AgGa<sub>3</sub>As<sub>2</sub>Se<sub>2</sub> (space group P-4m2), (110) plane strained biaxially by +1.2% / PET-MAD-S 1.6+D3(BJ) (machine-learned potential) / strain energy per atom 1.675 meV per atom / ⟨σ<sub>∥</sub>⟩ (tension positive) 0.941 GPa
SnHgS2 (space group P3m1), +1.5% uniaxial strain along [11-20], other dimensions held / HSE06 hybrid DFT / strain energy per atom 1.558 meV per atom / σ (uniaxial, tension positive) 1.071 GPa
orthorhombic LaYO<sub>3</sub> (space group Pnma), (001) plane strained biaxially by -2.4% / r2SCAN meta-GGA / strain energy per atom 13.48 meV per atom / ⟨σ<sub>∥</sub>⟩ (tension positive) -6.051 GPa
Zn<sub>3</sub>S<sub>2</sub>Se (space group I-4m2), (100) plane strained biaxially by -1.5% / BLYP+D3(BJ) / strain energy per atom 3.917 meV per atom / ⟨σ<sub>∥</sub>⟩ (tension positive) -1.850 GPa
Rb2LiIrBr6 (space group P-3m1), +2.4% biaxial strain in the (11-20) plane / r2SCAN meta-GGA / strain energy per atom 2.758 meV per atom / ⟨σ<sub>∥</sub>⟩ (tension positive) 0.568 GPa
zinc-blende ZnS (space group F-43m), +1% uniaxial strain along [110] / WC / strain energy per atom 0.578 meV per atom / σ (uniaxial, tension positive) 0.968 GPa
CrSi2 (space group Fddd), +3% biaxial strain in the (001) plane, other dimensions held / r2SCAN meta-GGA / strain energy per atom 28.41 meV per atom / ⟨σ<sub>∥</sub>⟩ (tension positive) 12.03 GPa
Ni<sub>2</sub>AgCuIn<sub>2</sub> (space group P3m1), (11-20) plane strained biaxially by -3% / DFT-LDA (remark: doubtful) / strain energy per atom 18.44 meV per atom
rocksaline MgMoN<sub>2</sub>, [0001]–[11-20] shear strain: +6.75% / r2SCAN+D3(BJ) / strain energy per atom 25.84 meV per atom / τ 12.78 GPa
H<sub>3</sub>SBr (space group R3m), under uniaxial strain of -3% in the [1-100] direction / BEEF-vdW (remark: doubtful: it relaxed to a cell whose proportions differ from the given one's by over 8%) / strain energy per atom 0.424 meV per atom / σ (uniaxial, tension positive) -0.289 GPa
Na<sub>2</sub>PbI<sub>4</sub> (space group Cmmm), (001) plane strained biaxially by +2.4% / PET-OMat-S (machine-learned potential) / strain energy per atom 2.558 meV per atom / ⟨σ<sub>∥</sub>⟩ (tension positive) 0.393 GPa
CdZn<sub>3</sub>W<sub>4</sub>O<sub>16</sub> (space group P2), (100) plane strained biaxially by +1% / PET-MAD-S 1.6 (machine-learned potential) / strain energy per atom 1.328 meV per atom / ⟨σ<sub>∥</sub>⟩ (tension positive) 1.782 GPa